Calculated properties

crystal  method  remark  dissociation energy at 0 K [eV]
gas-phase dissociation AlMe2(AsH3)⁻ (in loosely held pieces) → AlMe(AsH3) + CH3⁻  ωB97M-V//ωB97X-D3(BJ)  not checked against measurements  2.70